Calculated properties

Formula  Space group  Case  Method  Remark  Result
Nb2WMo3  Cmmm  (010)-oriented surface, t_film = 20.2 Å  vdW-DF3-opt2  -  work function Φ 4.74 eV
Mn3Ir3Co3Pb2Si  Imm2  -  DFT-PBEsol  -  net spin moment 1.25 μB per atom
Cd8SSe2Te5  Pmm2  neutral Se-on-Te antisite (site 1 of 3), 32-atom cell, from the pure elements  DFT-HSE06  doubtful: it includes the strain energy of another functional's geometry  formation energy E_f -0.36 eV
Sc3AlN4  Pmmn  Ti substituting for Sc (site 1 of 3), 8.33% Ti  DFT-PBEsol  -  calculated electronic gap between occupied and empty levels 0.000 eV
Y3Pt2AuZn3  P31m  nickel substitutional on platinum, substitution level 1/6  r2SCAN+rVV10  -  substitutional energy 1.91 eV
orthorhombic Cu2CdGeSe4  -  (110)-oriented surface, t_film = 10.4 Å  HISS  doubtful: it includes the strain energy of another functional's geometry  E_surf 0.24 J/m²
La3RhAl3Sn2  P-62m  -  DFT-r2SCAN  -  volume 24.8 Å³ per atom
LiBeAs  P63mc  (11-20)-oriented surface, t_film = 3.8 Å  DFT-HSE06  -  avg. NN distance rNN 2.256 Å; distance between the top and bottom atomic planes of the slab 2.506 Å; minimum atomic pair distance r_min 2.193 Å